MoOCl<sub>4</sub> + HI + H<sub>2</sub> thermal ALD of Mo on an Mo(110) substrate, reactants dosed in the order listed, doses: 10 Pa for 2 s then 100 Pa for 10 s then 100 Pa for 10 s, with 5 s purges by a mean-field microkinetic model on optB88-vdW//rev-vdW-DF2 (worse than guessing on published processes) (remark: this model missed its lab check; saturation is unsure, as dense layers rebuild the surface; no growth of Mo, with solid MoO2 favoured; that may be false, as this functional puts deposition too far uphill) => net Mo growth per cycle (200 °C) 0.00 atoms/nm², net Mo growth per cycle (300 °C) 0.00 atoms/nm², net Mo growth per cycle (400 °C) 0.00 atoms/nm²